crystal, system, theory, remark, "IE of occupied level 16, numbered from the top with degenerate levels merged [eV]", "IE of occupied level 17, numbered from the top with degenerate levels merged [eV]", "IE of occupied level 18, numbered from the top with degenerate levels merged [eV]", "IE of occupied level 19, numbered from the top with degenerate levels merged [eV]", "IE of occupied level 20, numbered from the top with degenerate levels merged [eV]"
gaseous SiCpCl3, name: trichloro(cyclopentadienyl)silane, G0W0@ωB97X-D3(BJ)//ωB97X-D3(BJ), not checked against measurements, 22.8, 22.9, 25.3, 26.3, 27.1
gaseous 4-MeC6H4NH2, name: 4-methylaniline, G0W0@ωB97X-D3(BJ)//ωB97X-D3(BJ), not checked against measurements, 21.7, 23.3, 23.8, 26.0, 28.4